First-principles data

Crystal & Space group & Method & Mean distance d_avg of the 20 nearest atoms from the K site [angstrom] \\
\hline
intermetallic KYAg8 & #12 & PBE & 3.758 \\